Sn$_4$C$_2$O$_{12}$P$_2$ (space group P2$_1$/c, #14); the study of doping limits (r2SCAN, against HSE06's band edges); n-type doping limit below the conduction-band bottom: 0.86 eV
alpha-tellurium dioxide (space group P4$_1$2$_1$2, #92); the study of doping limits (r2SCAN, against HSE06's band edges); n-type doping limit below the conduction-band bottom: 1.08 eV
SnCu$_2$Tl$_2$S$_4$ (space group Fmm2, #42); the study of doping limits (r2SCAN+rVV10, against HSE06's band edges); n-type doping limit below the conduction-band bottom: 0.10 eV
Sn$_2$BaP$_2$ (space group R-3m, #166); the study of doping limits (r2SCAN+rVV10, against HSE06's band edges); n-type doping limit below the conduction-band bottom: 0.22 eV; p-type doping limit above the valence-band top: -1.57 eV